DFT results

Compound & Symmetry & System & Method & Result \\
\hline
orthorhombic ruthenium diboride(100) & - & slab thickness = 7.1 Å & GGA-PBEsol & specific surface energy 2.95 J m-2 \\
Ge3SiO8 & C2/m & neutral Ge vacancy (site 1 of 2), 48 atoms per supercell & r²SCAN & total spin moment per cell 4 Bohr magnetons; largest local spin magnetic moment μ_spin 0.624 Bohr magnetons \\
Be3ZnS2Te2 & R3m & - & GGA-PBE & formation energy per atom -0.58 eV/atom \\
RbKAl2F8 & Cmmm & - & GGA-PBEsol & mean separation ⟨d⟩ between rubidium and its 8 closest neighbors 2.876 Å \\
Hf2ZrS4Se2 & C2/m & neutral native Hf interstitial, 27 atoms per supercell & rev-vdW-DF2 & theoretical largest energy gap near the Fermi level 0.401 eV; theoretical electronic gap between occupied and empty levels 0.000 eV \\
Ba2ZrHfO6 & Fm-3m & - & GGA-PBEsol & lattice parameter along the a axis 8.328 Å; D_calc 7.363 g/cm3; mean NN distance 2.248 Å; mean separation ⟨d⟩ between barium and its 12 closest neighbors 2.945 Å \\
TiPtNiAl3(010) & Amm2 & slab thickness = 5.8 Å & SevenNet-l3i5 (machine-learned potential) & specific surface energy 1.33 J m-2 \\
zirconium disulphide & - & neutral Zr vacancy in a sheet, zirconium-rich, 36 atoms/cell & GGA-PBEsol & E_f 7.14 eV \\